{"formula": "hexagonal La3Y", "sg": "P6_3/mmc", "case": "(0001)-oriented surface, slab thickness = 9.0 Å", "xc": "optB86b-vdW", "vacuum work function [eV]": 3.37}
{"formula": "orthorhombic CoNiPt", "sg": "Imm2", "case": "(010)-oriented surface, slab thickness = 9.1 Å", "xc": "PBE", "vacuum work function [eV]": 4.90}